Simulation summary

compound, functional, remark, Ea from the adsorbed reactant [eV], ETS − E(gas-phase reactant) [eV]
CH₃CHCH₂* → CH₃CHCH* + H* on the Al-terminated Ni₂Al₃(101̄1) surface, rev-vdW-DF2, this method missed its lab check, 1.28, -0.29